DFT results

clean h-La$_2$O$_3$(0001) surface, C atom (in C5H7O2; bonded to 3 H and C; one of 2 alike) of reacted acetylacetone (enol) (split into C5H7O2 (on La) and H (on O)), adsorbed at a surface density of 0.83 × 10¹⁴ per cm²
functional: HSE06 ΔSCF on r²SCAN+rVV10 geometries
remark: its lab check passed, but had no case like this; other products may be lower; a little less sure, as it converged slowly
core-level C 1s binding energy (from the vacuum level of the adsorbate-free surface, calibrated to one measured line): 290.02 eV

reaction Ni(CH2CHCH2)(Cp)* → Ni(cyclo[CCHCHCHCH])(CH2CHCH2)* + H* on Ni/Si-terminated NiSi(111) precovered with 4.3 I per nm², in-plane cell area 1.16 nm²
functional: rev-vdW-DF2
remark: the barrier may be too high, as the path starts above the reactants' lowest state; the layer rearranges into a higher form than its reference, and a lower one may exist
C-H distance in the transition state (breaking bond): 1.52 Å
magnitude of the transition state's imaginary frequency (rigid slab): 971 cm-1
net Bader charge on the adsorbate in the transition state: -0.27 e
zero-point correction to the forward barrier: -0.21 eV